Calculated properties

Compound; Space group; Case; Functional; Remark; ΔE_sub [eV]
iron disilicide; P4/mmm, tetragonal; Bi-for-Si substitution, 1 in 16; r²SCAN; -; 3.46
delafossite YCuO2; R-3m; Sc substituting for Cu, 1 in 7; HSE; -; -1.10
MoNi5; Cmmm; Fe substituting for Ni (site 3 of 3), 1 in 30; PET-OMat-S (machine-learned potential); -; 0.16
reidite (zirconium silicate); -; Zn-for-Si substitution, 1 in 8; HSE; -; 9.47
MgLaPt4Al2; R-3m; Cd substituting for Al, 1 in 8; r²SCAN; -; 1.60
RuRh5Al6; Immm; Ga substituting for Al (next to 6 Rh and 2 Ru), 1 in 12; r2SCAN+SOC; -; 0.86
UFeC2; P4/nmm, tetragonal; Lu-for-U substitution, 1 in 8; r²SCAN; -; -0.33
BaNiCu2; R-3m, rhombohedral; Fe-for-Cu substitution, 1 in 16; vdW-DF2; doubtful: it includes the strain energy of another functional's geometry; 0.52
HfFe4Al; F-43m, cubic; Zr-for-Hf substitution, 1 in 4; r2SCAN+rVV10; -; 0.05
IrNi3Ge2; Pmc21, orthorhombic; Si-for-Ge substitution (next to 4 Ir and 5 Ni), 1 in 8; r2SCAN+rVV10; -; -0.98
CuGa5Te8; C2, monoclinic; Se-for-Te substitution (site 1 of 4), 1 in 24; LDA; doubtful: it includes the strain energy of another functional's geometry; -0.38
Ti3Mo2Ni; P4/mmm, tetragonal; Cr-for-Mo substitution, 1 in 8; r²SCAN; -; 0.06
ZrAg5; P4/mmm, tetragonal; Cd-for-Ag substitution (site 3 of 3), 1 in 20; rMS-RPBEl; doubtful: it includes the strain energy of another functional's geometry; -0.15
LaYAl2; P4/mmm, tetragonal; Ge-for-Al substitution, 1 in 16; HSE; -; -0.42
USbBi; P4/nmm, tetragonal; Cd-for-Bi substitution, 1 in 8; MACE-MPA-0 (machine-learned potential); -; 0.24
Pb7S4Se3; P1, triclinic; As-for-Se substitution (site 2 of 3), 1 in 6; r²SCAN; doubtful: it includes the strain energy of another functional's geometry; 1.47